DFT results

Crystal; Symmetry; Method; Result
Rb2Na2PuSe4; C2/m; r2SCAN+rVV10; "electron mass (along b) 13 m_e; electron mass (at 3° from the normal to the bc plane) 13 m_e; electron mass (at 3° from c) 41 m_e"
Ag1 Au4 Cu7; C2/m; DFT (r2SCAN); calculated band gap 0.00 eV
Sc2 Te6 Tl3 Tm1; C2/m; r2SCAN+rVV10; formation energy -1.12 eV per atom
C1 Ru1 Zr1; P-62m; DFT (r2SCAN); bulk modulus 260 GPa
La2 N6 P2 Sr1; P-1; r2SCAN shifted to the HSE06 gap; "refractive index at 589 nm (at 58° from c) 2.28; refractive index at 589 nm (at 16° from b) 2.41; refractive index at 589 nm (at 30° from a) 2.44"
Pb6B10O21; P-1; DFT (r2SCAN); "mean Bader basin volume (Pb) 23.2 Å³; mean Bader basin volume (B) 1.4 Å³; mean Bader basin volume (O) 14.6 Å³"
Ba4SrIr3O12; C2/m; DFT (r2SCAN); states at the Fermi level 0.34 per eV per atom
Cs5 F3 H2; C2/m; r2SCAN+rVV10; "hole mass (along b) 2.2 m_e; hole mass (at 14° from the normal to the ab plane) 16 m_e; hole mass (at 14° from a) 37 m_e"
Ca1 Co4 Sn6; I-42m; DFT (r2SCAN); states at Fermi level with spin-orbit coupling 0.41 per eV per atom
Al1 Ca1 Ni2; Pmmn; DFT (r2SCAN); "mean Bader basin volume (Ca) 14.8 Å³; mean Bader basin volume (Ni) 22.6 Å³; mean Bader basin volume (Al) 11.4 Å³"
B4 Cr1 Mn1; Immm; DFT (r2SCAN); "reflectance (450 nm) 49 %; reflectance (550 nm) 46 %; reflectance (633 nm) 48 %; reflectance (650 nm) 48 %"
Li2PbCuF8; Cmmm; DFT (r2SCAN); "nearest neighbours (Cu–F) 1.86 Å; nearest neighbours (Li–F) 1.98 Å; nearest neighbours (Pb–F) 2.03 Å"